Computed values

| compound | case | theory | remark | result |
|---|---|---|---|---|
| clean Ru(0001) surface | reaction Ru(EtCp)(dmpd) → C14H19Ru* + H* (by C-H scission; Ru(EtCp)(dmpd) = (2,4-dimethylpentadienyl)(ethylcyclopentadienyl)ruthenium) at a full inhibitor layer of acetylacetone (enol) (bound by Hacac → C5H7O2* + ½ H2; 2.5 per nm²), less one molecule per cell,, 1.57 nm² supercell, gas pressure 10 Pa | transition-state theory on rev-vdW-DF2//r2SCAN+rVV10 | not checked against measurements; with estimated vibrations | kB T² d ln k/dT for the reaction from the adsorbed state at 250 °C 0.43 eV; base-10 logarithm of the unimolecular rate constant from the adsorbed state in s⁻¹ at 250 °C 9.9; log10 of the rate constant of the reverse reaction in s⁻¹ at 250 °C 5.2; log10 of the fraction of impinging molecules that react at 250 °C -1.6 |
| clean Mo(110) surface | reaction MoO2Cl2 → MoOCl2* + O* at a full inhibitor layer of 1-hexyne (bound by BuCCH → C6H9* + ½ H2; 5.9 per nm²), 1.54 nm² supercell, gas pressure 10 Pa | transition-state theory on optB88-vdW//r2SCAN+rVV10 | not checked against measurements; from a constrained structure, not a true saddle; the inhibitors move aside, over an unknown barrier; the top may be a constrained point on the way into the layer; with estimated vibrations | kB T² d ln k/dT for the reaction from the adsorbed state at 400 °C 2.74 eV; base-10 logarithm of the unimolecular rate constant from the adsorbed state in s⁻¹ at 400 °C -8.3; log10 of the rate constant of the reverse reaction in s⁻¹ at 400 °C -11.7; log10 of the fraction of impinging molecules that react at 400 °C -21.8 |
| OH-terminated amorphous HfO₂ (6.7 OH nm⁻²) | reaction O-H* + HfI4 → O-HfI3* + HI, 1.19 nm² supercell, gas pressure 10 Pa | transition-state theory on HSE06-D3(BJ)//r2SCAN+rVV10 | r2SCAN+rVV10 missed its lab check on sticking probabilities; one patch of a glass that a learned potential made; with estimated vibrations | kB T² d ln k/dT for the reaction from the adsorbed state at 250 °C 0.69 eV; base-10 logarithm of the unimolecular rate constant from the adsorbed state in s⁻¹ at 250 °C 5.8; log10 of the rate constant of the reverse reaction in s⁻¹ at 250 °C 9.6; log10 of the fraction of impinging molecules that react at 250 °C 0.0 |
| amorphous SiO₂ slab bearing 4.1 surface Si-CH₃ groups per nm² | reaction SiMe3(NMe2) → SiMe3* + NMe2* (opening one of the surface's Si-O bonds; SiMe3(NMe2) = (dimethylamino)trimethylsilane), 1.45 nm² supercell, gas pressure 10 Pa | transition-state theory on optB88-vdW//r2SCAN+rVV10 | r2SCAN+rVV10 missed its lab check on sticking probabilities; a higher saddle may lie on the way; an unconfirmed saddle; may include the release of crowding strain; one patch of a glass that a learned potential made; the slab may have a lower form; with estimated vibrations | kB T² d ln k/dT for the reaction from the adsorbed state at 250 °C 1.61 eV; base-10 logarithm of the unimolecular rate constant from the adsorbed state in s⁻¹ at 250 °C -4.5; log10 of the rate constant of the reverse reaction in s⁻¹ at 250 °C 12.0; log10 of the site-normalized forward reaction rate in s⁻¹ at 250 °C, treating the reaction as irreversible -10.3 |
| clean TiN(100) surface | reaction RuCp2 → C10H9Ru* + H* (by C-H scission, on the surface's metal atoms; RuCp2 = bis(cyclopentadienyl)ruthenium) at a full inhibitor layer of aniline (bound by aniline → C6H6N* + ½ H2; 4.5 per nm²), 1.78 nm² supercell, gas pressure 10 Pa | transition-state theory on optB88-vdW//r2SCAN+rVV10 | not checked against measurements; from a constrained structure, not a true saddle; its electronic state is in doubt; with estimated vibrations | kB T² d ln k/dT for the reaction from the adsorbed state at 250 °C 3.65 eV; base-10 logarithm of the unimolecular rate constant from the adsorbed state in s⁻¹ at 250 °C -22.4 |
| amorphous Si₃N₄ with 4.3 NH₂ and 4.3 NH per 100 Å² of surface | reaction NH2* + PhSH → SPh* + NH3 (PhSH = benzenethiol), 1.16 nm² supercell, gas pressure 10 Pa | transition-state theory on rev-vdW-DF2//r2SCAN+rVV10 | this method missed its lab check on sticking probabilities; a lower path may exist; its edge-sharing tetrahedra may be unusually reactive; one patch of a glass that a learned potential made; the slab has a lower form | kB T² d ln k/dT for the reaction from the adsorbed state at 250 °C 0.98 eV; base-10 logarithm of the unimolecular rate constant from the adsorbed state in s⁻¹ at 250 °C 2.7; log10 of the rate constant of the reverse reaction in s⁻¹ at 250 °C 6.4; log10 of the fraction of impinging molecules that react at 250 °C -8.3 |
| Cu2O(100) with 5.6 bridging OH per nm² (a model of copper's native oxide) | reaction Ru(tmm)(CO)3 → Ru(tmm)(CO)2* + CO (Ru(tmm)(CO)3 = tricarbonyl(trimethylenemethane)ruthenium) at a full inhibitor layer of bis(dimethylamino)dimethylsilane (bound by SiMe2(NMe2)2 + H* → SiC4H12N* + C2H7N; 1.4 per nm²), less one molecule per cell,, 1.43 nm² cell, gas at 10 Pa | transition-state theory on rev-vdW-DF2//r2SCAN+rVV10 | not checked against measurements; an unconfirmed saddle; with estimated vibrations | kB T² d ln k/dT for the reaction from the adsorbed state at 250 °C 1.30 eV; base-10 logarithm of the unimolecular rate constant from the adsorbed state in s⁻¹ at 250 °C 0.4; log10 of the rate constant of the reverse reaction in s⁻¹ at 250 °C 8.4; log10 of the fraction of impinging molecules that react at 250 °C -12.7 |
| amorphous Al2O3 with 7.2 OH per nm² | reaction [C8H17S]* + MoCl5 → Cl* + [C8H17S]MoCl4 at a full inhibitor layer of 1-octanethiol (bound by OctSH + OH* → C8H17S* + H2O; 4.5 per nm²), less one molecule per cell,, 1.11 nm² cell, gas at 10 Pa | transition-state theory on optB88-vdW//r2SCAN+rVV10 | not checked against measurements; from a constrained structure, not a true saddle; one patch of a glass that a learned potential made; the slab has a lower form; the true top may be higher; with estimated vibrations | kB T² d ln k/dT for the reaction from the adsorbed state at 400 °C 0.72 eV; base-10 logarithm of the unimolecular rate constant from the adsorbed state in s⁻¹ at 400 °C 7.8; log10 of the fraction of impinging molecules that react at 400 °C -2.5 |
| clean Cu(111) surface | reaction [C8H17S]* + HfCl4 → Cl* + [C8H17S]HfCl3 at a full inhibitor layer of 1-octanethiol (bound by OctSH → C8H17S* + ½ H2; 6.1 per nm²), less one molecule per cell,, 1.48 nm² supercell, gas pressure 10 Pa | transition-state theory on rev-vdW-DF2//r2SCAN+rVV10 | not checked against measurements; from a constrained structure, not a true saddle; the products lie above the transition state; the top may be a constrained point on the way into the layer; with estimated vibrations | kB T² d ln k/dT for the reaction from the adsorbed state at 250 °C 1.61 eV; base-10 logarithm of the unimolecular rate constant from the adsorbed state in s⁻¹ at 250 °C -3.5; log10 of the fraction of impinging molecules that react at 250 °C -16.1 |
| clean W(110) surface | reaction Ru(tmm)(CO)3 → C7H5O3Ru* + H* (by C-H scission; Ru(tmm)(CO)3 = tricarbonyl(trimethylenemethane)ruthenium) at a full inhibitor layer of acetylacetone (enol) (bound by Hacac → C5H7O2* + ½ H2; 2.7 per nm²), less one molecule per cell,, 1.48 nm² supercell, gas pressure 10 Pa | transition-state theory on rev-vdW-DF2//r2SCAN+rVV10 | not checked against measurements; with estimated vibrations | kB T² d ln k/dT for the reaction from the adsorbed state at 250 °C 0.35 eV; base-10 logarithm of the unimolecular rate constant from the adsorbed state in s⁻¹ at 250 °C 9.7; log10 of the rate constant of the reverse reaction in s⁻¹ at 250 °C 8.0; log10 of the fraction of impinging molecules that react at 250 °C 0.0 |
| Si(100)-(2×1):Cl with one Cl per dimer atom | reaction Cl* + AsH3 → AsH2* + HCl, 1.18 nm² supercell, gas pressure 10 Pa | transition-state theory on ωB97M-V//r2SCAN+rVV10 | r2SCAN+rVV10 missed its lab check on sticking probabilities | kB T² d ln k/dT for the reaction from the adsorbed state at 250 °C 1.18 eV; base-10 logarithm of the unimolecular rate constant from the adsorbed state in s⁻¹ at 250 °C -0.7; log10 of the rate constant of the reverse reaction in s⁻¹ at 250 °C 7.0; log10 of the fraction of impinging molecules that react at 250 °C -14.0 |
| amorphous TiO2 with 4.1 OH per nm² | reaction O-H* + Mo(PhEt)2 → O-Mo(PhEt)(PhEt·H)* (Mo(PhEt)2 = bis(ethylbenzene)molybdenum), 1.46 nm² cell, gas at 10 Pa | transition-state theory on rev-vdW-DF2//r2SCAN+rVV10 | this method missed its lab check on sticking probabilities; a lower path may exist; a spin crossing wasn't calculated; a structure isn't fully relaxed; an electron probably moves on adsorption; its electronic state is in doubt; one patch of a glass that a learned potential made; the adsorbed molecule is an ion; the path was followed in a higher electronic state | kB T² d ln k/dT for the reaction from the adsorbed state at 250 °C 1.25 eV; base-10 logarithm of the unimolecular rate constant from the adsorbed state in s⁻¹ at 250 °C 0.4; log10 of the site-normalized forward reaction rate in s⁻¹ at 250 °C, treating the reaction as irreversible -1.6 |
| clean Co(0001) surface | reaction [C2H3O2]* + MoCl5 → Cl* + [C2H3O2]MoCl4* at a full inhibitor layer of acetic acid (bound by AcOH → C2H3O2* + ½ H2; 6.8 per nm²), 1.47 nm² supercell, gas pressure 10 Pa | transition-state theory on optB88-vdW//r2SCAN+rVV10 | not checked against measurements; an unconfirmed saddle; each molecule is taken to wait as the bound ion; the adsorbed precursor is ionized, so this holds only at about one per cell; with estimated vibrations | kB T² d ln k/dT for the reaction from the adsorbed state at 400 °C 1.89 eV; base-10 logarithm of the unimolecular rate constant from the adsorbed state in s⁻¹ at 400 °C -2.0; log10 of the site-normalized forward reaction rate in s⁻¹ at 400 °C, treating the reaction as irreversible -4.5 |